DFT results

Gd2Ni12As7 in P-6, Ba_Gd defect (18-fold site), site fraction 1/4 / PBEsol / average DOS within approximately ±0.4 eV of the Fermi level: 0.624 states/eV per atom / near-EF spin polarization: -6.40 % / total magnetization of the cell: 21.21 μB / maximum spin magnetic moment on a single atom: 6.980 μB